At the DFT-r2SCAN level, Ge on Ga's site in zinc-blende GaAs in F-43m (charge +1) shows an isotropic on-site force constant of Ge of 11.4 eV/Å².